Computed values

NaAg3TiTe4 [P-43m], Mn substituting for Ag, 1 in 12 | r²SCAN+rVV10 | energy of substitution: -0.26 eV
In4Ga2PAs5 [Pmm2], Si substitutional on As (site 3 of 5), 1 out of 10 | r²SCAN+SOC (remark: doubtful: it includes the strain energy of another functional's geometry) | energy of substitution: 1.70 eV
SrCu2O2 [I41/amd], Te substitutional on Cu, 1 out of 12 | GGA-PBEsol | energy of substitution: 0.65 eV
beta-Nb2C, Sc substitutional on Nb, 1 out of 18 | PET-OMat-S (machine-learned potential) | energy of substitution: 0.01 eV
stannite Cu2HgSnTe4, I substitutional on Te, 1 out of 16 | r²SCAN | energy of substitution: 0.27 eV
Hf4SnC2Se [P-6m2], Cl substitutional on Se, 1 out of 4 | MS0 (remark: doubtful: it includes the strain energy of another functional's geometry) | energy of substitution: 0.75 eV
BaRh3Ge2 [Imma], As substitutional on Ge, 1 out of 12 | GGA-PBEsol | energy of substitution: -0.12 eV
Ga4Al4PAs7 [R3], In substitutional on Al (site 2 of 2), 1 out of 8 | LDA (remark: doubtful: it includes the strain energy of another functional's geometry) | energy of substitution: 0.56 eV